DFT results

transition-state theory on rev-vdW-DF2//r2SCAN+rVV10 gives the reaction RuCp2 → C10H9Ru* + H* (by C-H scission; RuCp2 = bis(cyclopentadienyl)ruthenium) at a full inhibitor layer of (dimethylamino)trimethylsilane (bound by SiMe3(NMe2) → SiC5H14N* + ½ H2; 1.9 per nm²) on clean (0001) facet of Ru (at a gas pressure of 10 Pa, in a 1.57 nm² simulation cell) (remark: not checked against measurements; an unconfirmed saddle; assumes that the H is carried off; the inhibitors move aside, over an unknown barrier; with estimated vibrations) a log10 of the net rate per site in s⁻¹ at 150 °C, ignoring competing reactions of 2.2, a log10 of the net rate per site in s⁻¹ at 250 °C, ignoring competing reactions of 1.7 and a log10 of the net rate per site in s⁻¹ at 350 °C, ignoring competing reactions of 1.4.